optB88-vdW predicts that the (110) surface plane of D03 WTa3 (Fm-3m) (6.9 Å thick film) (remark: doubtful: it includes the strain energy of another functional's geometry) has a surface energy σ of 2.77 J/m2.

r2SCAN+rVV10 gives the (0001) surface plane of D019 PtCo3 (8.2 Å thick film) a surface energy σ of 2.47 J/m2.

HSE06 gives the (110) surface plane of Al5Sc4Ba (P4/mmm) (9.8 Å thick film) (remark: doubtful: it includes the strain energy of another functional's geometry) a surface energy σ of 0.98 J/m2.

PET-OMat-S (machine-learned potential) predicts that the (100) surface plane of Ni2Co5Rh (Pmmn) (10.1 Å thick film) has a surface energy σ of 2.04 J/m2.

r²SCAN gives the (110) surface plane of AlAg4Sc5 (P4/mmm) (7.2 Å thick film) a surface energy σ of 1.30 J/m2.

r²SCAN gives the (110) surface plane of AlFeRuTi (F-43m) (8.4 Å thick film) (remark: doubtful) a surface energy σ of 2.26 J/m2.

r²SCAN gives the (11-20) surface plane of ordered YTe0.5Se0.5 (P63/mmc) (10.2 Å thick film) (remark: doubtful: it includes the strain energy of another functional's geometry) a surface energy σ of 0.93 J/m2.

BEEF-vdW gives the (11-20) surface plane of Cu3Ag (R-3m) (4.0 Å thick film) (remark: doubtful: it includes the strain energy of another functional's geometry) a surface energy σ of 1.13 J/m2.